Computed values

With rVV10, we obtain for monoclinic Bi1 Sb1 Sc2 Se6 (space group No. 8) a theoretical band gap of 0.83 eV.
With HSE06, we obtain for Cs6AgAuO2 (space group P-6m2) a theoretical band gap of 2.30 eV.
With r2SCAN+D3(BJ)-ATM, we obtain for orthorhombic Ag1 S2 Te1 (space group No. 31) (P = 2 GPa) a theoretical band gap of 0.00 eV.
With r2SCAN+D4, we obtain for pyrophyllite dehydroxylate (Al2Si4O11) a theoretical band gap of 4.97 eV.